Calculated properties

| Crystal | System | Theory | Remark | Result |
|---|---|---|---|---|
| amorphous In-Ga oxide (In:Ga = 3:1) | O atom (bonded to 2 In and 1 Ga; to 3 In and 1 Ga without the defect; 2.92 Å from the defect) at interstitial H (charge +1; as a hydroxyl; nearest metals In at 2.4 Å, Ga at 2.7 Å, In at 2.7 Å, In at 2.8 Å and In at 2.9 Å) | HSE06 on r2SCAN geometries | such values missed their lab check; a learned potential made the glass | electric quadrupole coupling constant C_Q of the O-17 nucleus 3.14 MHz |
| non-crystalline In–Ga–Zn oxide with [In]:[Ga]:[Zn] = 1:1:2 | O atom (bonded to 1 In and 3 Zn; 3.79 Å from the defect) at interstitial H (charge -1; as a hydroxyl; nearest metals Zn at 2.3 Å, Zn at 2.4 Å, In at 2.5 Å, Zn at 2.8 Å and Zn at 3.1 Å) | r2SCAN | such values missed their lab check; a learned potential made the glass; metals trap two of the electrons, and in HSE06 such forms are almost never as stable as charge +1 | electric quadrupole coupling constant C_Q of the O-17 nucleus 1.63 MHz; quadrupole asymmetry parameter η 0.52 |
| non-crystalline In–Ga–Zn oxide with [In]:[Ga]:[Zn] = 2:1:1 | O atom (bonded to 3 In and 1 Zn; 2.87 Å from the defect) at an O vacancy holding one H (charge +1; as H on metal; the missing O was bonded to 1 In, 1 Ga and 2 Zn; nearest metals In at 1.9 Å, Zn at 2.0 Å, Zn at 2.1 Å, Ga at 2.2 Å and Ga at 3.6 Å) | LAK on r2SCAN geometries | such values missed their lab check; a learned potential made the glass | electric quadrupole coupling constant C_Q of the O-17 nucleus -1.75 MHz |
| amorphous In-Ga-Zn oxide (In:Ga:Zn = 4:2:3) | O atom (bonded to 2 Ga and 2 Zn; 2.99 Å from the defect) at an O vacancy (charge 0; the missing O was bonded to 2 In and 2 Zn; nearest metals In at 1.7 Å, In at 2.2 Å, Zn at 2.2 Å, Zn at 2.6 Å and In at 3.4 Å) | HSE06 on r2SCAN geometries | such values missed their lab check; a learned potential made the glass | electric quadrupole coupling constant C_Q of the O-17 nucleus 2.98 MHz |